DFT results

When Ti10SeS7 [P1] (on the lattice of Pt10SeS7) is calculated with HSE06, the density of states within about 0.4 eV of the Fermi level is 0.571 states/eV per atom.

We ran r2SCAN on Ga2AsSb [Fdd2, no. 43] (I-42d site ordering) and found that its lattice constant a is 8.352 Å, its lattice constant b is 8.358 Å, its lattice constant c is 11.75 Å, its density is 5.444 g/cm³ and its mean distance to the nearest neighbour is 2.513 Å.

We ran evGW0@r2SCAN on C10H10O4Te2 [P-1, no. 2] and found that its calculated band gap is 4.92 eV.

We ran MEAM (force field) on Mn2Fe5Co [P4mm, no. 99] and found that its shear modulus (Hill average) is 72.17 GPa, its Young's modulus (Hill average) is 189.5 GPa, its elastic constant C11 is 214.2 GPa, its elastic constant C12 is 148.3 GPa, its elastic constant C13 is 139.1 GPa and its elastic constant C33 is 236.6 GPa.